When the reaction [S]* + Ta(NtBu)(NMe2)3 → NMe2* + [S]Ta(NtBu)(NMe2)2 (Ta(NtBu)(NMe2)3 = (tert-butylimido)tris(dimethylamido)tantalum) at a full inhibitor layer of butanethiol (bound by BuSH → C4H9* + S* + ½ H2; 2.7 per nm²), less one molecule per cell, on bare W(110) slab (lateral cell area 1.48 nm², under 10 Pa of gas) is calculated with transition-state theory on r2SCAN+rVV10 (remark: not checked against measurements; with estimated vibrations), the log10 of the prefactor of the reaction from the adsorbed state in s⁻¹ (250 °C) is 13.1 and the log10 of the rate constant of the reaction from the adsorbed state in s⁻¹ (250 °C) is 7.2. When the third transition state in the aqueous cleavage of the Si-O bond of SiF3-OGe(OH)3 (a cluster model of SiGe's oxide) by acid hydrolysis with H3O⁺ (3 further explicit waters, etchant at 1 mol/L, associative path; at this point: H transfer) is calculated with B3LYP-D4/C-PCM, the Si-O distance (bond to the leaving group) is 1.817 Å and the magnitude of the imaginary frequency is 309 cm-1. We ran r²SCAN on an O atom (bonded to 2 Ga and 1 Zn; 2.61 Å from the defect) at interstitial H (charge +1; as a hydroxyl; nearest metals Ga at 2.5 Å, In at 2.7 Å, Ga at 2.8 Å, Zn at 2.8 Å and In at 2.9 Å) in amorphous In-Ga-Zn-O (In:Ga:Zn = 2:2:1) (remark: not checked against measurements; a learned potential made the glass; without the cell's charged background, about 0.2 eV higher per unit of positive charge; with the core hole its sign may differ) and found that its initial-state O 1s binding-energy shift (relative to its element's mean in the defect-free film) is 0.17 eV and its initial-state O 1s binding-energy shift (relative to the same atom without the defect) is 0.30 eV. We ran HISS + transition-state theory with a kT/h prefactor on an N vacancy near the interface of Si$_{3}$N$_{4}$ on polar GaN surfaces (1.4 Å into the amorphous Si3N4 from interface 2, the N face, (000-1), of GaN against Si3N4, total charge +1, reaction: the N vacancy + H2 → 2 H on its cations) (remark: one path at one site in one model; the bonds that change differ from those named; the reactants have a lower arrangement; not checked against measurements) and found that its log10 of the zero-point-corrected forward rate per second (at 125 °C) is 3.1 and its log10 of the zero-point-corrected forward rate per second (at 400 °C) is 7.4. When one Al atom filling a single Si vacancy 5.4 Å beneath the Sc-terminated (010) facet of ScSi (axes c < a < b) is calculated with BEEF-vdW on rescaled rev-vdW-DF2 geometries (remark: the same calculation in rev-vdW-DF2 missed its lab check on pure metals; run without spin, though it may be magnetic), the substitution energy (Al taken from solid Al, Si returned to solid Si) is 0.87 eV. When V_O near the Al$_{2}$O$_{3}$/GaN(0001) interface (interface 2 between GaN (N face, (000-1)) and amorphous Al$_{2}$O$_{3}$, 3.2 Å into the Al$_{2}$O$_{3}$, 3 Al nearest neighbours) is calculated with HISS (remark: one site in one model; the glass itself may hold the carrier; the same calculation in HSE06 missed its lab check), the transition level above valence band of GaN (+1/0) is 3.70 eV. We ran r2SCAN+rVV10 with PBEsol's Born charges and ε∞ on rutile TiO$_{2}$ with 2 Ti replaced by Dy and 1 oxygen vacancy in a supercell of 8 formula units (energetically preferred among the configurations studied, no residual stress, space group No. 44 (Imm2), a ≤ b (ideal rutile host axes), monodomain at 0 K with strain held fixed) (remark: this method missed its lab check; undoped rutile TiO2 comes out much too soft) and found that its mean static permittivity is 35.2, its static permittivity along a is 30.3, its static permittivity along b is 30.3 and its static permittivity along c is 45.2. When iPrOH adsorbed on dried amorphous SiO2, with strained, exposed Si and 1.4 free OH per nm² (coverage 0.69 per nm², reacted: split into C3H7O (on Si) and H (on O), 1 O-H bond opened) is calculated with ωB97M-V//r2SCAN+rVV10 (remark: the same calculation in r2SCAN+rVV10 missed its lab check; one small patch, and a learned potential made the glass; the surface is metastable, as it has a lower form; other products may be lower), the reactive adsorption energy from the gas (negative if exothermic) is -2.42 eV.